First-principles data

We ran r2SCAN on As₂CoNi₃ (Ibam, #72) and found that its DOS at E_F is 0.54 per eV per atom. We ran r2SCAN on BaMg₂Sr (P4/mmm, #123) and found that its resistivity × MFP, worst axis is 19.4 ×10⁻¹⁶ Ω m². When LaPdGe3 (I4mm) is calculated with r2SCAN (remark: metallic, and in good metals electrons carry most of the heat), the ratio of bulk to shear moduli (K/G) is 2.41, the longitudinal sound velocity is 4.44 km/s, the transverse sound velocity is 2.30 km/s, the average sound speed v_avg is 2.57 km/s, the Debye temperature T_D is 281 K and the minimal lattice thermal conductivity (k_min) is 0.68 W/m-K. When La₂NiPdZn₄ (Amm2, #38) is calculated with r2SCAN, the real part ε_1 of the complex permittivity for 633 nm light is 2.6 and the dielectric loss factor ε″ at 633 nm wavelength is 24. We ran r2SCAN+U on Ca₂MnO₄ (I4₁/acd, #142) and found that its elastic stiffness constant C11 is 257 GPa, its elastic stiffness constant C12 is 90.9 GPa, its elastic stiffness constant C13 is 110 GPa, its elastic stiffness constant C33 is 269 GPa, its elastic stiffness constant C44 is 75.5 GPa and its elastic stiffness constant C66 is 122 GPa. When Pd₂PtZn₃Zr₃ (P-62m, #189) is calculated with r2SCAN, the resistivity × MFP, worst axis is 22.4 ×10⁻¹⁶ Ω m². When LiO₃Ta (Pnma, #62) is calculated with r2SCAN, the energy offset between the first and second valence bands is 0.00 eV. We ran HSE06 on CrLaOS₂ (Pnma, #62) and found that its calculated minimum direct band gap is 2.32 eV. When DyCrTeO6 (P-31c) is calculated with r2SCAN+U, the Te 5p electron count per atom (filled states) is 1.2, the centre of gravity of the occupied Te 5p states with respect to the top of the valence band is -6.15 eV, the O 2p electron count per atom (filled states) is 5.0 and the centre of gravity of the occupied O 2p states with respect to the top of the valence band is -3.24 eV. When Ba₂Cu₃FO₆Y (Pmmm, #47) is calculated with r2SCAN, the magnetic moment is 0.0 μ_B/atom. We ran r2SCAN on La₆O₂Sn₃ (I4/mmm, #139) and found that its wavelength of the dip in R(λ) is 530 nm and its reflectance R(λ_dip) is 38 %. When Lu₆MoSb₂ (P-62m, #189) is calculated with r2SCAN+rVV10, the elastic stiffness constant C11 is 127 GPa, the elastic stiffness constant C12 is 52.9 GPa, the elastic stiffness constant C13 is 46.7 GPa, the elastic stiffness constant C33 is 104 GPa and the elastic stiffness constant C44 is 59.3 GPa. When Hf₄N₅Ti (I4/m, #87) is calculated with r2SCAN (remark: metallic, and in good metals electrons carry most of the heat), the ratio of bulk to shear moduli (K/G) is 1.62, the longitudinal sound velocity is 6.35 km/s, the transverse sound velocity is 3.69 km/s, the average sound speed v_avg is 4.10 km/s, the Debye temperature T_D is 544 K and the minimal lattice thermal conductivity (k_min) is 1.5 W/m-K. When BaIn₂La₂Mg₂ (R-3m, #166) is calculated with r2SCAN, the magnitude of the La quadrupole coupling constant is 1.04 MHz, the highest zero-field quadrupole resonance frequency of the La nuclei is 0.222 MHz, the EFG V_zz (Mg) is 1.84 ×10²¹ V/m², the EFG asymmetry parameter η at the Mg site is 0.00, the magnitude of the Mg quadrupole coupling constant is 8.86 MHz and the highest zero-field quadrupole resonance frequency of the Mg nuclei is 2.66 MHz. We ran r2SCAN shifted to the HSE06 gap + SOC on H₄N₁₂P₆Pb (Fmm2, #42) and found that its photon energy at which the direct absorption coefficient reaches 1 μm⁻¹ is 4.32 eV, its calculated E_onset − E_g is 0.11 eV, its photon energy at which the direct absorption coefficient reaches 10 μm⁻¹ is 5.13 eV, its direct absorption coefficient at 589 nm is 0.00 per μm and its limiting efficiency of a 0.5-micrometre-thick solar cell based on the direct absorption spectrum is 0.0 %. We ran r2SCAN on Pd₆VZn (P4/mmm, #123) and found that its shear elastic modulus is 65.6 GPa, its modulus of elasticity is 175 GPa, its transverse contraction ratio is 0.34, its D_calc is 10.8 g/cm^3, its bulk modulus is 179 GPa and its universal anisotropy factor A_U is 1.3.